First-principles data

Task: estimate the HSE06 result for Be2Ge3O8 in C2/m.
Answer: calculated minimum direct energy gap 4.08 eV

Q: What does HSE06 give for SrTh2GeNb2O12 in C2/c?
A: The calculated minimum direct energy gap is 5.40 eV.

Task: estimate the r2SCAN result for Na4Ga3Ti3O12I in P-43n.
Answer: calculated minimum direct energy gap 4.41 eV

Task: estimate the HSE06 result for CsF in P63/mmc.
Answer: calculated minimum direct energy gap 7.35 eV

Task: estimate the r2SCAN result for Zn5CrSn5N12 in Pc.
Answer: calculated minimum direct energy gap 1.05 eV

Task: estimate the HSE06 result for ordered In0.75Ga0.25Sb in P-43m.
Answer: calculated minimum direct energy gap 0.40 eV

Task: estimate the HSE06 result for Al3Si10P3 in Pmm2.
Answer: calculated minimum direct energy gap 1.32 eV

Q: What does HSE06 give for BaCaPH in R3m?
A: The calculated minimum direct energy gap is 2.06 eV.